r2SCAN meta-GGA predicts that Gd₂Hf₂O₅S₂ [I4/mmm, tetragonal] has a me* (∥ ab) of 0.76 m0.
r2SCAN meta-GGA gives Sc₅Cu₄Au [P4/mmm, tetragonal] a free-carrier plasma frequency of 4.94 eV, a Fermi velocity vF (rms) of 5.13 ×10⁵ m/s, a product of resistivity and mean free path of 10.8 ×10⁻¹⁶ Ω m², a lowest plasma frequency ωp of 4.07 eV, a ħω_p (max) of 5.32 eV and a ρλ product along the best axis of 9.21 ×10⁻¹⁶ Ω m².
r2SCAN meta-GGA predicts that Gd₃Pt [Pnma, orthorhombic] has a Gd-projected spin moment magnitude from a calculation with spin-orbit coupling of 7.24 μB and a total spin moment M_spin with spin–orbit coupling (SOC) of 23.59 μB per formula unit.
r2SCAN+rVV10 gives AuSn₆Se₃S₂ [C2/m, monoclinic] a ⟨V_Bader⟩(Au) of 26.6 Å^3, a ⟨V_Bader⟩(Sn) of 22.0 Å^3, a ⟨V_Bader⟩(Se) of 28.7 Å^3 and a ⟨V_Bader⟩(S) of 25.6 Å^3.
r2SCAN meta-GGA predicts that Sr₃PaPu₂N₆ [C2/m, monoclinic] has a formation energy from the elements of -1.44 eV atom⁻¹.
r2SCAN meta-GGA gives Sr₃Pd₂Au₂Sn₄ [Immm, orthorhombic] a N(EF) with SOC of 0.48 per eV per atom.
r2SCAN meta-GGA predicts that Ca2PtZn3Ga4 [P-4m2] has an average Bader charge of Ca of 1.41 e, an average Bader charge of Pt of -1.28 e, an average Bader charge of Zn of -0.26 e and an average Bader charge of Ga of -0.19 e.
r2SCAN meta-GGA predicts that TaAl [Cmmm, orthorhombic] has a closest Al–Al contact distance of 2.81 Å and a closest Ta–Ta contact distance of 2.81 Å.
r2SCAN+rVV10 predicts that Au₂Sb₃ [R3̄m, rhombohedral] has a bare intraband plasma frequency ħω_p of 7.23 eV, a minimum unscreened plasma energy over polarizations of 6.49 eV, a position of the lowest plasmon resonance of 15.25 eV, a plasmonic quality factor −ε1/ε2 at 633 nm of 1.6, a solar absorptance αs (opaque) of 15 % and a daylight transmission at 10 nm thickness of 14 %.
r2SCAN meta-GGA gives Mg₂InSi [P2₁/m, monoclinic] an average Bader charge of Mg of 1.53 e, an average Bader charge of In of -0.80 e and an average Bader charge of Si of -2.25 e.
r2SCAN meta-GGA gives HfBe [Cmcm, orthorhombic] a Hf magnetic moment of 0.11 μB.
r2SCAN meta-GGA predicts that TaSiP [P4/nmm, tetragonal] has a closest Si–Si contact distance of 2.42 Å and a closest Ta–P contact distance of 2.62 Å.
r2SCAN meta-GGA predicts that SrY₄Pd₅ [P4/mmm, tetragonal] has a bare intraband plasma frequency ħω_p of 5.08 eV, a minimum unscreened plasma energy over polarizations of 3.96 eV, a position of the lowest plasmon resonance of 10.96 eV, a plasmonic quality factor −ε1/ε2 at 633 nm of 0.69, a solar absorptance αs (opaque) of 40 % and a daylight transmission at 10 nm thickness of 48 %.
r2SCAN meta-GGA gives Mo₂Ni₃Ir₄ [C2/m, monoclinic] a Ni-projected spin moment magnitude from a calculation with spin-orbit coupling of 0.00 μB and a total spin moment M_spin with spin–orbit coupling (SOC) of 0.00 μB per formula unit.
r2SCAN meta-GGA predicts that Ag₃Te [I4/mmm, tetragonal] has a real part of the dielectric constant at a wavelength of 633 nm of 5.9 and an imaginary part of the dielectric function at 633 nm of 18.
r2SCAN meta-GGA predicts that C15 UMn₂ has an imaginary part of the interband dielectric function at 3 eV of 20 and an imaginary part of the interband dielectric function at 5 eV of 9.6.
r2SCAN meta-GGA predicts that V2Mn2Ga [Pm] has an average volume per atom of 13.6 Å3/atom.
HSE06 hybrid DFT gives C₁₀H₁₆O₅ [P2₁, monoclinic] a calculated smallest valence-to-conduction band separation at the same k-point of 5.87 eV and a calculated band gap with SOC of 5.87 eV.
r2SCAN+U predicts that CsV₃[BP₂O₈(OH)₂]₂·2H₂O [C2/m, monoclinic] has an energy above the hull (EAH) of 0.0 meV atom⁻¹ and a mass density of 3.14 g/cm^3. In the lab, CsV3(H2O)2(B2P4O16(OH)4) (phase not stated) shows a density of 3.161 g/cm³ (monoclinic, X-ray density).
r2SCAN meta-GGA gives Sc₆As₃PS₂ [C2/m, monoclinic] a bare intraband plasma frequency ħω_p of 4.25 eV, a position of the lowest plasmon resonance of 18.18 eV, a solar absorptance αs (opaque) of 60 %, a daylight transmission at 10 nm thickness of 44 %, a width of the hyperbolic region of 0.00 eV and a ⟨ε2^inter⟩ (800–2500 nm) of 2.6.
r2SCAN meta-GGA gives Hf₂GaBi₃ [P4̄m2, tetragonal] an imaginary part of the interband dielectric function at 3 eV of 22 and an imaginary part of the interband dielectric function at 5 eV of 11.
r2SCAN meta-GGA predicts that Co₄PtAl₅ [P4/mmm, tetragonal] has a g(EF) of 0.26 per eV per atom.
r2SCAN+rVV10 gives Tl₃PaBr₇ [Cm, monoclinic] an electron effective mass m* of 31.00 m0.
r2SCAN meta-GGA gives hexagonal close-packed rhodium (remark: metallic, and in good metals electrons carry most of the heat) an electronic thermal conductivity κe at 300 K estimated using the Wiedemann-Franz law of 79 W m⁻¹ K⁻¹, a B/G ratio of 2.54, a longitudinal speed of sound of 5.88 km/s, a transverse speed of sound of 2.99 km/s, a Debye velocity of 3.35 km/s, a θD of 416 K and a minimum lattice thermal conductivity of 1.1 W m⁻¹ K⁻¹. In the lab, Rh (Fm-3m) shows a transverse speed of sound of 3465 m/s (polycrystal, 293 K) and a Debye temperature of 480 K (0 K). In the lab, Rh (fcc, Fm-3m) shows a longitudinal speed of sound of 6190 m/s (293 K).
r2SCAN meta-GGA predicts that PtZnIn [F-43m] has a real part of the dielectric constant at a wavelength of 633 nm of -19 and an imaginary part of the dielectric function at 633 nm of 7.5.
r2SCAN meta-GGA gives BaCu₆Al₁₂ [R3̄m, rhombohedral] a reflectivity at 450 nm of 69 %, a reflectivity at 550 nm of 68 %, a reflectivity at 633 nm of 68 % and a reflectivity at 650 nm of 68 %.
r2SCAN meta-GGA predicts that HfNbB₂ [Amm2, orthorhombic] has an elastic stiffness constant C11 of 498 GPa, an elastic stiffness constant C12 of 126 GPa, an elastic stiffness constant C13 of 128 GPa, an elastic stiffness constant C22 of 450 GPa, an elastic stiffness constant C23 of 130 GPa and an elastic stiffness constant C33 of 387 GPa.
r2SCAN meta-GGA predicts that HfZr₂NiRh₂In₃ [Amm2, orthorhombic] has a shear modulus G of 60.0 GPa, an E-modulus of 158 GPa, a Poisson coefficient of 0.32, a mass density of 9.80 g/cm^3, a bulk modulus −V(∂P/∂V) of 145 GPa and an elastic anisotropy (universal index) of 0.43.
r2SCAN meta-GGA gives AgCrIrO₆ [P3̄1c, trigonal] an average volume per atom of 11.4 Å3/atom.
r2SCAN meta-GGA predicts that La₅Rh₂In₂ [Cmce, orthorhombic] has a closest La–Rh contact distance of 2.76 Å and a closest La–In contact distance of 3.36 Å.
r2SCAN meta-GGA gives Ca₃NiSi₂ [Pnma, orthorhombic] a resistivity–mean free path product along the worst axis of 106 ×10⁻¹⁶ Ω m².
r2SCAN meta-GGA predicts that C₈H₂₄N₂O₄S [P4₂/nmc, tetragonal] has a band gap Eg neglecting spin-orbit coupling (r2SCAN) of 4.72 eV.